| compound | space group | method | bulk modulus [GPa] |
|---|---|---|---|
| PbBiTeI₃ | P-4m2 | r2SCAN+rVV10 | 14 |
| MgZnTeSe | R3m | r2SCAN+rVV10 | 51 |
| AlNb₂O₆ | P4₂/mnm | r2SCAN | 248 |
| Ta₂NbN₄ | I4/mmm | r2SCAN+rVV10 | 321 |
| KHgSbTe₃ | P2₁/c | r2SCAN | 13 |
| Mg₂Pt₃O₈ | R-3m | r2SCAN | 145 |
| Mo₂AlSi₃ | P3₁12 | r2SCAN | 206 |
| Ca₈Pd₇Ag | Pm-3m | PBEsol | 61 |
| HfTi₂GeO₈ | C2 | r2SCAN | 183 |
| NaCaSnBrCl₄ | P2₁/c | r2SCAN+rVV10 | 16 |
| La4InO3 | P63/mmc | r2SCAN | 91 |
| Pd₅ZnS | P4/mmm | r2SCAN | 163 |
| Ra₄Ba₄PtHf₇O₂₄ | P3m1 | r2SCAN+rVV10 | 149 |
| Nb₂O₃F₃ | R-3m | r2SCAN | 156 |
| CsKPdP₂ | Cmcm | r2SCAN+rVV10 | 29 |
| BaCu₁₄O₈ | C2/c | r2SCAN+U | 66 |
| spinel CdAl₂O₄ | - | r2SCAN | 196 |
| Nb₃SiC | Cmcm | r2SCAN | 231 |
| ordered Sn₀.₅Ge₀.₅Te | Fd-3m | r2SCAN+rVV10 | 51 |
| Cr6AlSi2B6 | Cmmm | r2SCAN | 254 |
| Rh3IrP4Te4 | R3 | r2SCAN | 147 |
| Nb₂FeCo₃Sb₃ | Imm2 | r2SCAN | 156 |
| ZrNb₃Ge₂ | I4mm | PBEsol | 169 |
| SrGaSn | P6₃mc | LDA | 47 |
| ordered BiTe₀.₅Se₀.₅ | R-3m | r2SCAN+rVV10 | 57 |
| Ga₂AlO₄ | C2/m | r2SCAN | 102 |
| CdInPS | Pmn21 | r2SCAN | 63 |
| La3Mg2N4 | R-3m | PBEsol | 124 |
| Zn₂NI | Pbca | r2SCAN+rVV10 | 66 |
| Ru₃In₂Sb₅ | I-43m | r2SCAN+rVV10 | 130 |
| ScMnCo₂Si₂ | P2₁/m | r2SCAN | 147 |
| Cs₃InBiAs | Ima2 | r2SCAN+rVV10 | 13 |